DFT results

At the r2SCAN meta-GGA level, Rb2AgCuTe2 [P-6m2, no. 187] shows an elastic Debye temperature of 186.8 K.
According to DFT (PBEsol), SrIrNi [Imma, no. 74] has an elastic Debye temperature of 287.1 K.
According to DFT (PBEsol), SnSb2O6 [P-31m, no. 162] has an elastic Debye temperature of 373.6 K.
At the PET-MAD-S 1.6 (machine-learned potential) level, ordered In0.25Ga0.75P0.25Sb0.75 [Amm2, no. 38] shows an elastic Debye temperature of 253.8 K.
According to MACE-MPA-0 (machine-learned potential), ordered PbS0.2Se0.4Te0.4 [R-3m, no. 166] (ordering with R-3m symmetry, 43% of pairs unlike) has an elastic Debye temperature of 174.4 K.
At the DFT (PBEsol) level, Ta3Si5Ge [C2, no. 5] shows an elastic Debye temperature of 525.4 K.
At the HISS level, Ba5Mg [C2/m] shows an elastic Debye temperature of 117.4 K.
At the DFT (PBEsol) level, ordered InGa0.5Al0.5O3 [Cm, no. 8] shows an elastic Debye temperature of 454.0 K.